First-principles data

r²SCAN gives MgTe in F-43m a net spin moment of 0.00 μ_B/atom. r²SCAN gives the B2 CoGa(110) surface in No. 221 a specific surface energy of 1.60 J/m². RPBE gives the Fe6Ge2Si(11-21) surface in No. 189 a ΔE_O (RPBE) of -0.12 eV, a ΔE_C (RPBE) of 1.91 eV and a RPBE adsorption energy of C relative to that of O of 2.03 eV. r²SCAN+rVV10 predicts that Na15Ba12PdAs16 in No. 8 has a heat of formation of -0.96 eV per atom. r²SCAN+rVV10 gives a neutral Ga vacancy in defect chalcopyrite HgGa2Se4 in I-4 a vacancy-induced change in total magnetic moment of 1 μB. r²SCAN with the RPA's correction gives a V_N (q = 0) center in ordered Zr0.25Ti0.75N in No. 65 a vacancy formation energy for the most electronegative species with RPA correction of 2.79 eV. HSE predicts that Mg3TeSe2 in Cc has a theoretical electronic band gap of 3.20 eV. r²SCAN gives the ZrTaNi6(100) surface in No. 51 (no spin) a specific surface energy of 2.23 J/m².